Computed values

[HSE03] Ca₇Sn₂GeN₂ (space group Cmmm, #65), neutral Ca-site vacancy (site 2 of 4), supercell of 24 atoms: density of states within about 0.4 eV of the Fermi level = 0.280 states/eV per atom
[GGA-PBEsol] BaAlBO₃F₂ (space group P6̄2c, #190), As dopant on an O site, on 1 of 18 sublattice sites: net spin moment of the cell = 1 μB, largest spin moment on one atom = 0.237 μB
[GGA-PBEsol] Nb₅Se₄ (space group I4/m, #87), (101) facet, film 9.7 angstroms in thickness: work function = 3.8 eV
[HSEsol] RbLaSe2 (space group R-3m), (11-20) surface, 13.2 Å film: ionization energy = 4.8 eV
[PET-OMat-S+D3(BJ) (machine-learned potential)] Zn₄STe₃ (space group Amm2, #38), neutral S-site vacancy, 32 atoms per supercell, pure elements as reference: defect formation energy = 3.7 eV
[optB86b-vdW] LaPtCu₄ (space group F4̄3m, #216): density of states within about 0.4 eV of the Fermi level = 0.461 states/eV per atom
[r²SCAN] Nb₂WB₆ (space group R3̄m, #166): density of states within about 0.4 eV of the Fermi level = 0.364 states/eV per atom, energy of mixing from NbB2 and WB2 in the P6/mmm structure = -7.318 meV/atom
[PET-MAD-S 1.6 (machine-learned potential)] Cs3K2AgBi2 (space group C2/m): volume = 43 Å³/atom
[MACE-MPA-0 (machine-learned potential)] Ti4WCo3 (space group P4/mmm): volume = 14 Å³/atom
[r²SCAN] Mg₂CuAl (space group P4mm, #99), (110) facet, film 6.4 angstroms in thickness: mean distance to the nearest neighbour = 2.643 Å, distance between the film's outermost nuclei = 4.652 Å, shortest distance between two atoms = 2.421 Å
[r²SCAN] Ti₃VC₂N₂ (space group C2/m, #12), (010) facet, film 6.0 angstroms in thickness: mean distance to the nearest neighbour = 1.990 Å, distance between the film's outermost nuclei = 4.559 Å, shortest distance between two atoms = 1.922 Å
[HSE12s] SrTaF₇ (space group P2₁/m, #11), (010) facet, film 14.4 angstroms in thickness (remark: doubtful: it includes the strain energy of another functional's geometry): surface energy = 0.2 J/m2
[SG4] Sr₂PdAl (space group R3m, #160), (112̄0) facet, film 17.4 angstroms in thickness: theoretical band gap = 0.0 eV
[AM05] SnGe5Te6 (space group Cm), Al substituting for Ge (site 4 of 5), 1 in 15 (remark: doubtful: it includes the strain energy of another functional's geometry): substitution energy = 0.0 eV
[GGA-PBEsol] MnZnGa₂ (space group P4/mmm, #123), Mg dopant on a Mn site, on 1 of 8 sublattice sites: lattice constant a = 3.879 Å, lattice constant c = 3.777 Å, mean distance from the doped site to its 12 nearest neighbours = 2.774 Å, change in volume per atom = 2.377 %
[GGA-PBEsol] Mg₄Hg₆Te₃S₅Se₂ (space group C2, #5): energy of mixing from Mg2Hg3S4Se and Mg2Hg3Te4Se in the I-4m2 structure = 25.30 meV/atom
[HSE] In₇GaP₅As₃ (space group P3m1, #156): theoretical widest gap near the Fermi level = 0.867 eV, theoretical gap between filled and empty levels = 0.867 eV
[DFT-LDA] HgZn₃Te₄ (space group Pmm2, #25), neutral interstitial F atom, 32 atoms per supercell, pure elements as reference: defect formation energy = -2.2 eV
[r²SCAN+D3(BJ)-ATM] Y2GeCl2, S substituting for Cl in a sheet, 1 in 14: theoretical widest gap near the Fermi level = 0.334 eV, theoretical gap between filled and empty levels = 0.000 eV
[GGA-PBEsol] Mg₃Ag₃Zn₂ (space group Immm, #71): volume = 17 Å³/atom
[mTASK] Nb₈Fe₂PdSb₄ (space group C2, #5), Ti dopant on a Nb site, on 1 of 16 sublattice sites: density of states within about 0.4 eV of the Fermi level = 0.619 states/eV per atom
[M06-2X] CdRh₂O₄ (space group I4₁/amd, #141), Ir dopant on a Rh site, on 1 of 8 sublattice sites: theoretical widest gap near the Fermi level = 5.545 eV, theoretical gap between filled and empty levels = 5.545 eV
[HSE] Sr₂CdSb₂ (space group Cmc2₁, #36), (110) facet, film 9.1 angstroms in thickness: electron affinity = 2.2 eV
[r²SCAN+D3(BJ)] AgNCO (space group P2₁/m, #11): onset of strong absorption (10 per μm) = 3.179 eV, reflectance at 589 nm = 15.13 %, refractive index at 589 nm = 2.273, extinction coefficient at 589 nm = 0.000, refractive index at 193 nm = 1.401, extinction coefficient at 193 nm = 1.065
[HSE] Ir₂Si (space group Pnma, #62), Ga dopant on a Si site, on 1 of 8 sublattice sites: density of states within about 0.4 eV of the Fermi level = 0.288 states/eV per atom
[GGA-PBEsol] CsLi₂H₃O₃ (space group P2₁/m, #11), P dopant on an O site (site 2 of 3), 4.17% P doping (remark: doubtful: it relaxed to a cell whose proportions differ from the given one's by over 8%): net spin moment of the cell = 1 μB, largest spin moment on one atom = 0.115 μB
[GGA-PBEsol] In₄Ga₃Sb₇ (space group I4̄m2, #119), Zn dopant on a Ga site (site 2 of 2), on 1 of 6 sublattice sites: substitution energy = 0.4 eV
[GGA-PBEsol] TiAgCu₄ (space group F4̄3m, #216), Au dopant on a Cu site, on 1 of 16 sublattice sites: density of states within about 0.4 eV of the Fermi level = 0.619 states/eV per atom
[GGA-PBEsol] TiMnCoPt (space group F4̄3m, #216), Sc dopant on a Ti site, on 1 of 8 sublattice sites: lattice constant a = 6.028 Å, mean distance from the doped site to its 8 nearest neighbours = 2.665 Å, change in volume per atom = 0.929 %
[PET-OMat-S (machine-learned potential)] Ni6In2C (space group P4/mmm), N substituting for C, 1 in 4: substitution energy = -0.1 eV
[HSEsol] Sc₂Te₃ (space group R3̄, #148), (112̄0) facet, film 10.6 angstroms in thickness: electron affinity = 4.7 eV
[HSE] Fe4CoSi, (101) film, about 11 Å thick (on the ordered crystal's own axes): theoretical band gap = 0.0 eV